Compound & Space group & System & Theory & Remark & Ni-rich equilibrium activation enthalpy of diffusion via V_Ni, with its most stable site as the zero of energy [eV] & Q (V_Ni mechanism, equilibrium, Si-rich, from the most stable site) [eV] \\
\hline
Ni$_{2}$Si & Pnma, No. 62 & Bi solute, chemical potentials bounded by the elemental phases or spontaneous vacancy formation, competing compounds not considered & optB86b-vdW on r²SCAN geometries & the same calculation in r2SCAN missed its lab check; this route is in doubt & 5.30 & 2.08 \\